Simulation summary

- Al2Ca3O12Si3 garnet, vacant silicon site (Va_Si), in the growth environment that most promotes this defect: r2SCAN with HSE06 band edges (remark: further charges may be stable) formation energy with Fermi level at valence band top (charge +2) 2.06 eV, formation energy with Fermi level at valence band top (charge +1) 4.01 eV, formation energy with Fermi level at valence band top (charge 0) 6.36 eV, formation energy with Fermi level at valence band top (charge -3) 15.90 eV, formation energy with Fermi level at valence band top (charge -4) 20.76 eV